Computed values

- tetragonal Rh<sub>5</sub>Ni (P4/mmm, #123), uniaxially strained by -2% along [001]: MACE-MPA-0 (machine-learned potential) (remark: without LO-TO splitting) highest zone-center phonon frequency 229 cm⁻¹
- MgAlGaSnAs4 (I-4): optB86b-vdW mean electron effective mass 0.05 electron masses
- tetragonal GaAl<sub>2</sub>N<sub>3</sub> (I-4m2, #119), uniaxially strained by +2.4% along [100]: GGA-PBEsol (remark: without LO-TO splitting) highest zone-center phonon frequency 745 cm⁻¹
- orthorhombic Rb<sub>2</sub>Cu<sub>2</sub>OSe (Amm2, #38): MACE-MPA-0 (machine-learned potential) volume 28.9 Å³ per atom